First-principles data

Ti3InN (Cmmm), substitutional arsenic on the nitrogen site, 1 out of 6 by PBEsol+DMFT => largest lasting magnetic moment of any d shell in the paramagnetic regime 0.201 μ_B, maximum equal-time d-shell moment 1.632 μ_B
Fe5As(010) slab (Cmmm), film 5.9 angstroms in thickness by PBEsol+DMFT => largest lasting magnetic moment of any d shell in the paramagnetic regime 2.453 μ_B, maximum equal-time d-shell moment 2.698 μ_B
IrCo (Pnma) by PBEsol+DMFT => largest lasting magnetic moment of any d shell in the paramagnetic regime 0.491 μ_B, maximum equal-time d-shell moment 1.571 μ_B, quasiparticle mass enhancement 1.540
τ-MnAl (P4/mmm), Ge substituting for Al, 1 in 16 by PBEsol+DMFT => largest lasting magnetic moment of any d shell in the paramagnetic regime 2.535 μ_B, maximum equal-time d-shell moment 2.950 μ_B
NiAuSn4 (P4/mmm), (101) surface, 11.2 Å film by PBEsol+DMFT => largest lasting magnetic moment of any d shell in the paramagnetic regime 0.058 μ_B, maximum equal-time d-shell moment 0.961 μ_B, quasiparticle mass enhancement 1.074
α′-CoFe, substitutional zinc on the iron site, 1 out of 16 by PBEsol+DMFT => largest lasting magnetic moment of any d shell in the paramagnetic regime 2.444 μ_B, maximum equal-time d-shell moment 2.700 μ_B
Ni5Co6 (C2/m) by PBEsol+DMFT => largest lasting magnetic moment of any d shell in the paramagnetic regime 0.964 μ_B, maximum equal-time d-shell moment 1.655 μ_B, quasiparticle mass enhancement 2.349
Mn3Si2 (R-3m) by PBEsol+DMFT => largest lasting magnetic moment of any d shell in the paramagnetic regime 1.745 μ_B, maximum equal-time d-shell moment 2.541 μ_B